{"formula": "magnesium tungsten oxide", "sg": "Cmcm", "xc": "DFT (r2SCAN)", "enthalpy of formation [eV atom⁻¹]": -2.60, "observed": "MgWO4 (P2/c): formation enthalpy = -345.2 kcal/mol (298 K)"}
{"formula": "strontium cadmium selenide Sr4Cd3Se7", "sg": "R3", "xc": "r2SCAN+rVV10", "enthalpy of formation [eV atom⁻¹]": -1.59}
{"formula": "ScAlO3", "sg": "R3c", "xc": "DFT (r2SCAN)", "enthalpy of formation [eV atom⁻¹]": -3.53}
{"formula": "ZrMoTc2", "sg": "Fm-3m", "xc": "DFT-PBEsol", "enthalpy of formation [eV atom⁻¹]": -0.21}
{"formula": "zirconium rhodium carbide ZrRh3C", "sg": "Pm-3m", "xc": "DFT-PBE", "enthalpy of formation [eV atom⁻¹]": -0.32}
{"formula": "lead cadmium telluride Pb4CdTe5", "sg": "R-3m", "xc": "r2SCAN+rVV10", "enthalpy of formation [eV atom⁻¹]": -0.47}
{"formula": "vacancy-ordered double perovskite Tl2ZrCl6", "sg": "Fm-3m", "xc": "r2SCAN+rVV10", "enthalpy of formation [eV atom⁻¹]": -1.82}
{"formula": "niobium tungsten oxide NbWO4", "sg": "P21", "xc": "DFT (r2SCAN)", "enthalpy of formation [eV atom⁻¹]": -2.42}